## a free-standing (101) film of 2 cation layers cut from tetragonal (P42/nmc) ZrO2, indexed on a 3.6 × 3.6 × 5.2 Å cell, with 4 × (O replaced by 2 F) on each face per 45 Å² cell
r2SCAN+rVV10 results
remark: not checked against measurements; the film left that phase as it relaxed, and what it became depends on the search; the phase may yet survive in DFT
mean F–cation distance for F atoms bonded to 1 cation at the surface: 1.88 Å
⟨q_Bader⟩ for surface F coordinated by 1 cation: -0.64 e
⟨M–F⟩ bond length of 2-coordinated surface F atoms: 2.12 Å
mean Bader charge qB of μ_2-F at the surface: -0.74 e
⟨M–F⟩ bond length of 3-coordinated surface F atoms: 2.27 Å
mean Bader charge qB of μ_3-F at the surface: -0.78 e